Computed values

| crystal | space group | system | method | E_vac − E_CBM [eV] |
|---|---|---|---|---|
| Pt2S3Se | P21/m | sheet, 1 layer | BEEF-vdW | 4.74 |
| SrZnO2 (010) surface | Pna2_1 | 10.8 Å slab | HISS | 1.29 |